Simulation summary

At the LDA level, a Si substitutional on In in SnInY$_{4}$C$_{2}$ (P-6m2) (1 in 4) shows a density of states within about 0.4 eV of the Fermi energy of 0.508 states/eV per atom.
At the r²SCAN level, a neutral Zn-on-Pt antisite (5-fold site) in Ba2Pt3ZnSi4 (P-4m2) (30-atom cell) shows a density of states within about 0.4 eV of the Fermi energy of 0.417 states/eV per atom.
At the r²SCAN level, Ge substituting for Si (6-fold site) in Ni3Si4 (R-3m) (1 in 16) shows a density of states within about 0.4 eV of the Fermi energy of 0.300 states/eV per atom.
At the AM05 level, Al$_{8}$CuRh$_{2}$ (C2/m) shows a density of states within about 0.4 eV of the Fermi energy of 0.297 states/eV per atom.
According to r²SCAN, Ga$_{7}$Ni$_{5}$Sc (C2) (remark: doubtful: the average over energy may be far from the value at the Fermi level itself, and can even change the other way) has a density of states within about 0.4 eV of the Fermi energy of 0.476 states/eV per atom.
According to TM, a neutral Al vacancy (8-fold site) in RuNi4Al5 (P4/m) (30-atom cell) has a density of states within about 0.4 eV of the Fermi energy of 0.473 states/eV per atom.
According to r²SCAN, CuPt$_{9}$Cr$_{2}$ (P4/mmm) has a density of states within about 0.4 eV of the Fermi energy of 1.035 states/eV per atom, a spin polarization ratio near the Fermi energy of 33.52 % and a maximum spin magnetic moment on a single atom of 3.105 Bohr magnetons.
According to GGA-PBEsol, Y$_{3}$LaCa$_{4}$Te$_{7}$S (Cm) (far pair) has a density of states within about 0.4 eV of the Fermi energy of 0.426 states/eV per atom and a binding energy E$_{b}$ of the defect pair (negative for attraction) of 0.042 eV.
At the WC level, RuWHfC (P-6m2) shows a density of states within about 0.4 eV of the Fermi energy of 0.541 states/eV per atom.
According to BEEF-vdW, a Ti substitutional on Ta (next to 5 Si, 2 Ta and 8 V) in V$_{6}$NbTa$_{3}$Si$_{6}$ (Amm2) (1 in 6) has a density of states within about 0.4 eV of the Fermi energy of 0.687 states/eV per atom.
According to MS-B86bl, a neutral vacant Ba site (14-fold site) in Al$_{5}$Ba$_{3}$ (P6$_{3}$/mmc) (32-atom cell) has a density of states within about 0.4 eV of the Fermi energy of 0.485 states/eV per atom.
At the r²SCAN level, neutral Mn on the Ag site in MnAgSe$_{2}$ (P-3m1) (36-atom cell) shows a density of states within about 0.4 eV of the Fermi energy of 0.364 states/eV per atom, a spin polarization ratio near the Fermi energy of 94.56 %, a net magnetic moment of the simulation cell (spin only) of 42 Bohr magnetons and a maximum spin magnetic moment on a single atom of 4.564 Bohr magnetons.